Ca₃Ga₃O₁₄SbSi₂ in P321, +1.5% biaxial strain in the (0001) plane by SevenNet-l3i5 (machine-learned potential) → V/N 13.1 Å³/atom
Ge5S4Se6 in P3m1 by rev-vdW-DF2 → V/N 21.7 Å³/atom
Al₆Cu₃Fe₆Mn in C2 by DFT-PBEsol → V/N 11.6 Å³/atom
AlGeLaPt in Cmcm by MACE-MPA-0 (machine-learned potential) → V/N 21.4 Å³/atom
MgCd4Zn3S8 in P3m1 by DFT-r2SCAN → V/N 22.8 Å³/atom
SeTeZr in P2₁/m, at 2 GPa by r2SCAN+D3(BJ) → V/N 26.9 Å³/atom
BCNi₂ in P1̄ by PET-OMat-S (machine-learned potential) → V/N 8.6 Å³/atom
As₂PbSb₂SnZn₂ in P1 by DFT-r2SCAN → V/N 29.1 Å³/atom
Al₄Co₃Rh in P4/mmm by MACE-MPA-0 (machine-learned potential) → V/N 12.1 Å³/atom
Ca4SeTe3 in Cmmm by vdW-DF-cx → V/N 30.0 Å³/atom
NaBi2S3F in P21/m by PBEsol+D3 → V/N 21.7 Å³/atom
O₆SnY₂Zn in C2/m, at 7.5 GPa by DFT (LDA) → V/N 11.3 Å³/atom
Hf₃Te₂ in I4/mmm, -1.2% biaxial strain in the (001) plane by rVV10 → V/N 25.2 Å³/atom
AlCFeSc₂ in P4/mmm, at 6 GPa by DFT-r2SCAN → V/N 14.4 Å³/atom
MgSe₂Te₂Zn₃ in Cmm2 by DFT-r2SCAN → V/N 26.6 Å³/atom
ZrMnPt2 in Pmmm, -1% biaxial strain in the (001) plane by DFT-PBEsol (remark: not the ground state) → V/N 15.3 Å³/atom